Calculated properties

1. O adsorbed on monolayer Os on Pt(111) under +8.95% strain: PET-MAD (a learned potential) adsorption energy E_ads of O at 1/4 monolayer -5.73 eV, E_ads(O) from 1/4 to 1/2 ML -4.07 eV, differential adsorption energy of oxygen on going from 1/2 to 1 monolayer -2.30 eV, frequency of the oxygen vibration normal to the surface at 1/4 ML coverage 379 cm-1
2. Al for Ge in plane 5 (site 3, with 3 Ge and 1 Si as neighbours) at a contact of amorphous Ti0.50(Si,Ge)0.50 on Si0.5Ge0.5, sample 9: HSE06+SOC dopant segregation energy referenced to the bulk -0.474 eV, electron SBH shift 1.07 eV
3. O/W(110) (ε = -4.9%): HSE06 (our DFT code) (remark: may be unconverged) work function shift at 1/4 ML coverage -0.03 eV
4. a Σ3(111) grain boundary in Rh with P for its roomy atom and P for its tight atom, in a 2-fold cell: PET-MAD (a learned potential) segregation energy per defect -0.951 eV, grain-boundary energy γGB -2.38 J m-2, excess free volume 1.73 Å
5. Si hopping along Si⁴⁺-O-Si⁴⁺ in amorphous SiO2, model G (across 42: Si-O-Si 152°): PET-MAD (a learned potential) reaction energy of the hop 0.374 eV, Em 0.991 eV
6. selenium impurity occupying silicon site 8 in plane 5, surrounded by 4 Si, at an amorphous Ti0.50Si0.50 contact on silicon (wide sample 1): r2SCAN meta-GGA volume increase due to the dopant 1.80 Å³, residual energy (dopant removed) 0.00049 eV, magnitude of the volume change remaining once the dopant is removed 0.26 Å³
7. oxygen chemisorbed on a one-atom-thick lithium overlayer on the (111) face of iridium: PET-MAD (a learned potential) adsorption energy E_ads of O at 1/4 monolayer -4.93 eV, E_ads(O) from 1/4 to 1/2 ML -4.57 eV, differential adsorption energy of oxygen on going from 1/2 to 1 monolayer 3.35 eV, frequency of the oxygen vibration normal to the surface at 1/4 ML coverage 195 cm-1
8. Se-doped a-Ti0.50(Si,Ge)0.50/Si0.5Ge0.5 contact stack (sample 10, dopant substituted for Ge at site 1 of the amorphous film, local environment of 5 Ti and 1 Si): PET-MAD (a learned potential, unrelaxed) dopant segregation energy referenced to the bulk -2.89 eV
9. a Σ11(113) grain boundary in Ir with C in hole 1: r²SCAN (VASP, on a learned potential's structure, mesh ang: 32) segregation energy per defect -0.53 eV, grain-boundary energy γGB -0.105 J m-2
10. O2 on a Rh monolayer on Ir(111) with 3/4 ML of preadsorbed O: PET-MAD (a learned potential) barrier to O2 dissociation 0.00 eV, dissociative chemisorption energy ΔE_diss of O2 -2.73 eV
11. Ga for Ge in the film (site 15, with 6 Ti, 1 Ge and 1 Si as neighbours) at a contact of amorphous Ti0.50(Si,Ge)0.50 on Si0.5Ge0.5, wide sample 3: r2SCAN meta-GGA volume increase due to the dopant -0.799 Å³, residual energy (dopant removed) 0.0011 eV, magnitude of the volume change remaining once the dopant is removed 0.070 Å³
12. oxygen left on a one-atom-thick ruthenium overlayer on the (111) face of platinum by an exposure of 3 L to O2 at 350 K: kinetic Monte Carlo on the mean of r²SCAN and BEEF-vdW oxygen coverage 0.29 ML